First-principles data

crystal, system, functional, remark, result
otherwise uncovered (110) surface of GaSb, "reaction AsH3(g) + CH3* → AsH2* + CH4(g) (exchange with a surface group; the molecule's H atom bonds to the surface group's C atom, and the rest of the molecule stays on the surface) at a surface Ga atom, neighbouring Sb site occupied by H, cell area 1.58 nm²", RPBE//r²SCAN+rVV10, not checked against measurements, activation energy from the adsorbed state 1.16 eV; transition-state energy relative to the separated reactants 1.13 eV; reverse barrier height with respect to the products in their adsorbed state 1.87 eV
NiAl(110) with a terrace Br coverage of 1.1 nm⁻², "etch step *Ni + *Br → NiBr(g) (the Ni is an adatom, and takes Br from the terrace), surface unit cell of 0.92 nm²", rev-vdW-DF2//r²SCAN+rVV10, not checked against measurements; another form of the site takes a further ligand with no barrier, forward activation energy 0.03 eV; energy barrier of the back reaction from the adsorbed products 0.39 eV
"Si(100)-(2×1), with one H on each dimer atom", "reaction Si-H* + VCl4 → Si-VCl3* + HCl (ligand exchange on a hydrogen-ended surface), 1.18 nm² cell", RPBE//r²SCAN+rVV10, not checked against measurements, activation energy from the adsorbed state 1.59 eV; transition-state energy relative to the separated reactants 1.96 eV; reverse barrier height with respect to the products in their adsorbed state 0.34 eV; effective energy barrier including the desorption step (largest climb from any state to any later state) 1.96 eV
α-cristobalite SiO2(101) with 4.9 F per nm², "ligand transfer F* + CH3OH → OCH3* + HF, which hands OCH3 to a top Si atom (originally bonded to 3 O and 1 F), 1.63 nm² cell", ωB97M-V//r²SCAN+rVV10, r2SCAN+rVV10 missed its lab check on barriers, activation energy from the adsorbed state 1.24 eV; transition-state energy relative to the separated reactants 0.81 eV; energy barrier of the back reaction from the adsorbed products 0.87 eV; overall activation barrier including product desorption (maximum energy increase from any state to a subsequent one) 1.24 eV
InF3(01-12) slab, "ligand transfer F* + GaCl3 → Cl* + GaFCl2, which hands Cl to a top In atom (originally bonded to 6 F), surface unit cell of 1.17 nm²", rev-vdW-DF2//r²SCAN+rVV10, r2SCAN+rVV10 missed its lab check on barriers; a higher saddle may lie on the way, activation energy from the adsorbed state 0.76 eV; transition-state energy relative to the separated reactants -0.72 eV; energy barrier of the back reaction from the adsorbed products 0.09 eV
otherwise Cl-passivated Ge(001)-2×1 surface, "reaction SiH3CH3(g) → SiH3* + CH3* (dissociative adsorption) at the two atoms of one dimer (bare Ge and bare Ge), surface cell area 2.56 nm²", r²SCAN+rVV10, this method missed its lab check on barriers; a higher saddle may lie on the way, activation energy from the adsorbed state 1.67 eV; transition-state energy relative to the separated reactants 0.72 eV; reverse activation energy 2.52 eV
β-ZrF4(-111), "ligand transfer F* + HCOOH → HCOO* + HF, which hands HCOO to a top Zr atom (originally bonded to 6 F), 1.80 nm² cell", RPBE//r²SCAN+rVV10, r2SCAN+rVV10 missed its lab check on barriers; the barrier may be largely the molecule's release from another site; the saddle may be that of another motion, activation energy from the adsorbed state 1.04 eV; transition-state energy relative to the separated reactants 0.84 eV; energy barrier of the back reaction from the adsorbed products -0.06 eV
bare Ti(0001), "reaction NH3 → NH2* + H* (dissociative adsorption), 1.19 nm² cell", RPBE//r²SCAN+rVV10, r2SCAN+rVV10 missed its lab check on barriers; its electronic state is in doubt; r2SCAN+rVV10's magnetism here may be an artefact, activation energy from the adsorbed state 0.60 eV; transition-state energy relative to the separated reactants -0.05 eV; reverse activation energy 1.72 eV